First-principles data

Formula  System  Functional  Remark  Result
InGaZnO4 (amorphous, quench rate = 3 K/ps)  O atom (bonded to 1 In, 2 Ga and 1 Zn; 2.71 Å from the defect) at an O vacancy holding one H (charge -1; as H on metal; the missing O was bonded to 1 In, 1 Ga and 1 Zn; nearest metals In at 1.7 Å, Ga at 1.8 Å, Zn at 2.1 Å, Zn at 2.8 Å and Ga at 3.1 Å)  r2SCAN  such values missed their lab check; a learned potential made the glass; metals trap two of the electrons, and in HSE06 such forms are almost never as stable as charge +1  ¹⁷O quadrupole coupling constant (C_Q) -4.81 MHz; ηQ 0.54
amorphous indium gallium oxide with an atomic In:Ga ratio of 1:1  O atom (bonded to 1 In and 2 Ga; 2.51 Å from the defect) (the lower in coupling of 2 such) at interstitial H (charge -1; as H on metal; nearest metals Ga at 1.6 Å, In at 1.9 Å, Ga at 2.7 Å, In at 2.9 Å and Ga at 3.0 Å)  r2SCAN  such values missed their lab check; a learned potential made the glass; usually not the lowest form at this charge  ¹⁷O quadrupole coupling constant (C_Q) 4.86 MHz; ηQ 0.24
am-In2O3  O atom (bonded to 3 In; 3.01 Å from the defect) at an O vacancy (charge +2; the missing O was bonded to 3 In; nearest metals In at 2.5 Å, In at 2.7 Å, In at 2.8 Å, In at 2.9 Å and In at 3.6 Å)  LAK on r²SCAN geometries  such values missed their lab check; a learned potential made the glass  ¹⁷O quadrupole coupling constant (C_Q) 4.86 MHz
amorphous oxide with a metal composition of In:Ga:Zn = 3:2:1  O atom (bonded to 3 In and 1 Ga; 2.40 Å from the defect) at interstitial H (charge -1; as H on metal; nearest metals Ga at 1.8 Å, In at 2.0 Å, Zn at 2.4 Å, In at 2.5 Å and Ga at 2.8 Å)  r2SCAN  such values missed their lab check; a learned potential made the glass; usually not the lowest form at this charge; includes a lasting rearrangement of the glass  ¹⁷O quadrupole coupling constant (C_Q) 2.14 MHz; ηQ 0.54
amorphous gallium zinc oxide with an atomic Ga:Zn ratio of 5:1  O atom (bonded to 2 Ga and 1 Zn; 2.80 Å from the defect) at interstitial H (charge +1; as a hydroxyl; nearest metals Ga at 2.5 Å, Ga at 2.5 Å, Zn at 2.6 Å, Zn at 2.9 Å and Ga at 3.1 Å)  LAK on r²SCAN geometries  such values missed their lab check; a learned potential made the glass  ¹⁷O quadrupole coupling constant (C_Q) 5.00 MHz
amorphous In-Ga-Zn oxide (In:Ga:Zn = 1:1:4)  O atom (bonded to 1 In, 1 Ga and 2 Zn; 3.19 Å from the defect) at interstitial H (charge -1; as H on metal; nearest metals Zn at 1.7 Å, Zn at 1.7 Å, In at 2.8 Å, Ga at 3.0 Å and Zn at 3.4 Å)  r2SCAN  such values missed their lab check; a learned potential made the glass; usually not the lowest form at this charge  ¹⁷O quadrupole coupling constant (C_Q) 3.14 MHz; ηQ 0.24
amorphous oxide with a metal composition of In:Ga:Zn = 1:3:6  O atom (bonded to 3 Ga and 1 Zn; 3.01 Å from the defect) at an O vacancy holding one H (charge -1; as H on metal; the missing O was bonded to 1 Ga and 3 Zn; nearest metals Ga at 1.8 Å, Zn at 1.9 Å, Zn at 2.2 Å, Zn at 2.6 Å and Zn at 3.3 Å)  LAK on r²SCAN geometries  such values missed their lab check; a learned potential made the glass; metals trap two of the electrons, and in HSE06 such forms are almost never as stable as charge +1  ¹⁷O quadrupole coupling constant (C_Q) -2.24 MHz
am-Ga2O3  O atom (of a hydroxyl; neighbours Ga at 1.89 Å (which has 5 O), Ga at 1.96 Å (5 O); H at 0.980 Å; 0.98 Å from the defect) at interstitial H (charge -1; as a hydroxyl; nearest metals Ga at 2.4 Å, Ga at 2.4 Å, Ga at 2.5 Å, Ga at 2.8 Å and Ga at 3.2 Å)  LAK on r²SCAN geometries  such values missed their lab check; a learned potential made the glass; metals trap two of the electrons, and in HSE06 such forms are almost never as stable as charge +1; includes a lasting rearrangement of the glass  ¹⁷O quadrupole coupling constant (C_Q) 6.72 MHz; ηQ 0.61
amorphous In-Ga oxide (In:Ga = 1:5)  O atom (neighbours Ga at 1.86 Å (which has 4 O), Ga at 1.93 Å (4 O), Ga at 1.94 Å (4 O); 2.1 Å from the defect) at an O vacancy (charge +2; the missing O was bonded to 3 Ga; nearest metals Ga at 2.0 Å, Ga at 2.2 Å, Ga at 2.3 Å, Ga at 3.2 Å and Ga at 3.9 Å)  LAK on r²SCAN geometries  such values missed their lab check; a learned potential made the glass  ¹⁷O quadrupole coupling constant (C_Q) 5.85 MHz; ηQ 0.51
amorphous oxide with a metal composition of In:Ga:Zn = 1:1:2  O atom (bonded to 2 Ga and 1 Zn; 2.76 Å from the defect) at interstitial H (charge -1; as H on metal; nearest metals Zn at 1.7 Å, Zn at 1.7 Å, Ga at 2.5 Å, Zn at 3.0 Å and Ga at 3.2 Å)  LAK on r²SCAN geometries  such values missed their lab check; a learned potential made the glass; usually not the lowest form at this charge  ¹⁷O quadrupole coupling constant (C_Q) 4.71 MHz
amorphous gallium zinc oxide with an atomic Ga:Zn ratio of 1:1  O atom (bonded to 2 Ga and 1 Zn; 3.33 Å from the defect) at an O vacancy holding one H (charge +1; as H on metal; the missing O was bonded to 1 Ga and 3 Zn; nearest metals Zn at 1.7 Å, Zn at 1.8 Å, Zn at 2.6 Å, Ga at 3.2 Å and Ga at 3.2 Å)  LAK on r²SCAN geometries  such values missed their lab check; a learned potential made the glass; includes a lasting rearrangement of the glass  ¹⁷O quadrupole coupling constant (C_Q) 6.22 MHz
amorphous oxide with a metal composition of In:Ga:Zn = 1:3:2  O atom (bonded to 1 In and 2 Ga; 3.23 Å from the defect) at an O vacancy holding one H (charge -1; as H on metal; the missing O was bonded to 1 In and 2 Ga; nearest metals Ga at 1.5 Å, Ga at 1.7 Å, In at 2.7 Å, Zn at 3.1 Å and In at 3.5 Å)  HSE06 on r²SCAN geometries  such values missed their lab check; a learned potential made the glass; metals trap two of the electrons, and in HSE06 such forms are almost never as stable as charge +1  ¹⁷O quadrupole coupling constant (C_Q) 6.29 MHz
amorphous oxide with a metal composition of In:Ga:Zn = 2:2:1  O atom (bonded to 3 Ga; 3.77 Å from the defect) at interstitial H (charge -1; as H on metal; nearest metals Zn at 1.6 Å, In at 1.9 Å, In at 3.0 Å, Zn at 3.3 Å and Zn at 3.3 Å)  r2SCAN  such values missed their lab check; a learned potential made the glass; usually not the lowest form at this charge; includes a lasting rearrangement of the glass  ¹⁷O quadrupole coupling constant (C_Q) 4.88 MHz; ηQ 0.46
amorphous oxide with a metal composition of In:Ga:Zn = 4:2:3  O atom (bonded to 3 In; 3.98 Å from the defect) at interstitial H (charge -1; as H on metal; nearest metals Zn at 1.8 Å, In at 1.9 Å, Zn at 3.0 Å, Zn at 3.1 Å and In at 3.2 Å)  r2SCAN  such values missed their lab check; a learned potential made the glass; usually not the lowest form at this charge  ¹⁷O quadrupole coupling constant (C_Q) 5.11 MHz; ηQ 0.76
amorphous oxide with a metal composition of In:Ga:Zn = 2:1:3  O atom (bonded to 2 In and 2 Zn at 1.98 to 2.21 Å), melt-quench model no. 1, without defects  HSE06 on r²SCAN geometries  such values missed their lab check; a learned potential made the glass  ¹⁷O quadrupole coupling constant (C_Q) 2.16 MHz
amorphous gallium zinc oxide with an atomic Ga:Zn ratio of 1:5  O atom (bonded to 2 Ga and 1 Zn at 1.83 to 1.97 Å), melt-quench model no. 2, without defects  HSE06 on r²SCAN geometries  such values missed their lab check; a learned potential made the glass  ¹⁷O quadrupole coupling constant (C_Q) 5.50 MHz